A surface O atom (bonded to Hf, and to Hf of the adsorbate; level with the adsorbate-free surface's top heavy atom) beside the adsorbed product of the step O-H* + O-Hf(NEtMe)3* → (O)2Hf(NEtMe)2* + HNEtMe (earlier: Hf(NEtMe)4 binds at O-H and loses NEtMe as HNEtMe) on hydroxylated monoclinic HfO2(-111) surface (2.3 terminal OH/nm², 2.3 bridging OH/nm²) (coverage 0.76 × 10¹⁴ cm⁻²) was studied in PBEsol ΔSCF on r²SCAN+rVV10 geometries (remark: its lab check passed, but had no case like this; the product may have lower forms), where its core-level O 1s binding energy (from the vacuum level of the adsorbate-free surface, calibrated to one measured line) equals 534.76 eV and its core-level O 1s binding-energy shift (relative to the substrate's own line) equals -0.59 eV. Within PBEsol ΔSCF on r²SCAN+rVV10 geometries, an O atom (in Cl3H3HfO4Ta; bonded to H, Ta and Hf) of the adsorbed product of the step Ta-O-H* + HfCl4 → Ta-O-HfCl3* + HCl (earlier: TaCl5 binds at O-H and loses Cl as HCl, then H2O replaces the grafted group's Cl with OH, releasing HCl (four times)) on α-cristobalite SiO2(101) slab with single (Q3) silanols at a coverage of 4.9 nm⁻² (coverage 0.61 × 10¹⁴ cm⁻²) (remark: its lab check passed, but had no case like this; the product may have lower forms) is found to have a core-level O 1s binding energy (from the vacuum level of the adsorbate-free surface, calibrated to one measured line) of 538.21 eV and a core-level O 1s binding-energy shift (relative to the substrate's own line) of 0.27 eV.